Calculated properties

| compound | space group | system | functional | result |
|---|---|---|---|---|
| NbSSe | P3̄m1 | two-dimensional (2D) nanosheet, 4 layers | PBE+D3(BJ) | cleavage energy Ecl 0.5 J/m^2 |
| Zn2SeTe | P3m1 | (11-20) surface, 8.3 Å film | HSE06 | ionisation energy 6.0 eV |